Simulation summary

HSE06 hybrid DFT run on wurtzite GaN (P63mc), Al on Ga's site next to Mg on Ga's site, charge 0, spin 1/2, about C1 symmetry, nucleus: Ga with 4 N at 1.91 to 1.96 Å, 1.91 Å from the atom with the most spin, the lower in isotropic coupling's size of 2 such (remark: may not be the lowest state of this charge; not fully relaxed; the cell is far too small for this state) finished: quadrupole coupling eQVzz/h of ⁶⁹Ga = -12.3 MHz, field-gradient asymmetry η = 0.26, net spin on the atom (in its Voronoi cell) = -0.002 electrons, net s spin on the atom (in its PAW sphere) = -0.002 electrons, net p spin on the atom (in its PAW sphere) = -0.001 electrons, net d spin on the atom (in its PAW sphere) = 0.003 electrons
DD-PBE0 on HSE06 geometries run on β-gallium(III) oxide (C2/m), Ge_{Ga}-N_{O}, charge +1, spin 1/2, on the Ga site with 4 O at a mean 1.84 Å and the O site with 3 Ga at a mean 1.87 Å, about C1 symmetry, nucleus: Ga with 5 O at 1.94 to 2.09 Å and 1 N at 2.01 Å, 2.01 Å from the atom with the most spin finished: quadrupole coupling eQVzz/h of ⁶⁹Ga = 15.3 MHz, net spin on the atom (in its Voronoi cell) = -0.005 electrons